Computed values

substitutional fluorine impurity (F_O) in an amorphous oxide of Ga and Zn in the atomic ratio 2:1, at an O site with original bond lengths of 1.83 and 1.84 Å (Ga–O) and 2.02 Å (Zn–O)
functional: DD-PBE0
remark: a learned potential made the glass; not checked against measurements; one site in one model
reaction energy of filling the O vacancy (negative if favourable) (from ½F2, charge 0 when empty and +1 when filled, Fermi level at the conduction band minimum): -3.50 eV
reaction energy of filling the O vacancy (negative if favourable) (from ½F2, charge +2 when empty and +1 when filled, Fermi level at the conduction band minimum): -6.03 eV

one Cl atom replacing one O atom in a-InGaZnO₄ at a reduced density of 4.75 g/cm³, on a fourfold-coordinated O site with Zn (1.95, 2.00, 2.05 Å) and In (2.06 Å) neighbors in the pristine host
functional: HISS
remark: a learned potential made the glass; not checked against measurements; one site in one model; includes a lasting rearrangement of the glass
reaction energy of filling the O vacancy (negative if favourable) (from ½Cl2, charge 0 when empty and +1 when filled, Fermi level at the conduction band minimum): -2.14 eV